DFT results

Compound	Space group	Theory	Remark	Result
monoclinic C3H4CdIN3S	No. 14	r²SCAN+rVV10	-	modulus of rigidity (G) 5.7 GPa; modulus of elasticity 14.7 GPa; Poisson's ratio (μ) 0.30; theoretical density 2.98 g/cm^3; incompressibility K 11.7 GPa; universal anisotropy index (5G_V/GR + KV/KR − 6) 1.6
monoclinic PuTeCl	No. 11	r²SCAN+rVV10	-	CBM effective mass 26.00 m0
tetragonal Ba3SiO5	No. 140	r²SCAN shifted to the HSE06 gap	-	direct absorption onset at α = 1 μm⁻¹ 5.56 eV; calculated absorption onset relative to the band gap 0.55 eV; direct absorption onset at α = 10 μm⁻¹ 6.50 eV; absorption coefficient at 589 nm from direct transitions 0.00 per μm; ideal PCE at 0.5 μm absorber thickness (direct transitions only) 0.0 %
G-phase Hf6Ni16Ge7	-	DFT (r2SCAN)	-	enthalpy of formation -0.59 eV atom⁻¹
trigonal IrSCl	No. 156	r²SCAN+rVV10	-	electron effective mass for density of states calculations 2.3 m0; conduction-band effective DOS at room temperature 8.6e+19 cm⁻³; ΔE to next CB 0.15 eV; valence-band hole effective mass 1.4 m0; hole density-of-states effective mass 5.4 m0; valence band effective density of states Nv at room temperature 3.1e+20 cm⁻³
monoclinic Tl3Bi2InSe6	No. 12	r²SCAN+rVV10	-	shortest In–Se bond length 2.78 Å; shortest Bi–Se bond length 2.94 Å; shortest Tl–Se bond length 3.22 Å
monoclinic BaBi2Ga2O7	No. 5	DFT (r2SCAN)	-	principal EFG component Vzz at the Ba site -6.45 ×10²¹ V/m²; Ba-site field-gradient asymmetry parameter 0.08; Ba quadrupolar coupling magnitude 36.8 MHz; highest Ba NQR frequency 18.4 MHz; principal EFG component Vzz at the Bi site -49.7 ×10²¹ V/m²; Bi-site field-gradient asymmetry parameter 0.15
monoclinic Mn2Al3Si2	No. 8	DFT (r2SCAN)	-	C46 6.5 GPa
tetragonal ScRhPtIn	No. 119	DFT (r2SCAN)	-	ħω_p (intraband, unscreened) 5.06 eV; minimum unscreened ħω_p over polarizations 2.72 eV; lowest plasmon frequency 12.76 eV; plasmonic FOM (−Re ε/Im ε) at 633 nm 0.02; percentage of solar radiation absorbed by an opaque slab 42 %; VLT (10 nm film) 27 %
rhombohedral Tl4Ce3NpS8	No. 166	r²SCAN+rVV10	-	energy separation to the next valence band of the same spin 0.00 eV; magnitude of the VBM offset between spin channels 0.43 eV
CaFePN	P4/nmm	DFT (r2SCAN)	-	shortest P–N bond length 1.64 Å; shortest Fe–P bond length 2.24 Å; shortest Ca–N bond length 2.38 Å
hexagonal ZrCu3Al2	No. 191	DFT (r2SCAN)	-	Cu quadrupolar coupling magnitude 16.4 MHz; highest Cu NQR frequency 8.20 MHz; principal EFG component Vzz at the Al site -1.61 ×10²¹ V/m²; Al-site field-gradient asymmetry parameter 0.00; Al quadrupolar coupling magnitude 5.71 MHz; highest Al NQR frequency 1.71 MHz
orthorhombic Ru5AuGa6	No. 71	DFT (r2SCAN)	-	enthalpy of formation -0.33 eV atom⁻¹
NpB6	Pm-3m	DFT (r2SCAN)	-	theoretical density 7.25 g/cm^3
triclinic C14H11NO4S	No. 2	hybrid DFT (HSE06)	-	calculated minimum direct band gap 3.32 eV; calculated band gap with SOC 3.32 eV
tetragonal Zr4RhPt	No. 97	DFT (r2SCAN)	metallic, and in good metals electrons carry most of the heat	Pugh ratio (K/G) 6.25; longitudinal sound velocity 4.31 km s⁻¹; transverse sound velocity 1.56 km s⁻¹; mean acoustic wave velocity 1.78 km s⁻¹; characteristic Debye temperature Θ 195 K; minimum lattice thermal conductivity κ_min 0.56 W/mK